DFT results

DD-r²SCAN gives W at the Hf position in ferroelectric orthorhombic hafnia (spin state with total moment 2 μB for defect charge 0 and 3 μB for defect charge -1) (remark: such barriers missed their lab check, and real ones can be far lower) a Marcus barrier for electron capture in charge state 0 of 0.01 eV and a Marcus barrier for hole capture in charge state -1 of 2.41 eV.